Calculated properties

[LAK on r2SCAN geometries] underdense amorphous InGaZnO4 of density 5.53 g/cm³, O atom (bonded to 2 In and 1 Ga at 1.84 to 2.16 Å), melt-quench model no. 2, without defects (remark: such values missed their lab check; a learned potential made the glass; the sign means little, as η is near 1): quadrupole coupling C_Q of ¹⁷O = 4.12 MHz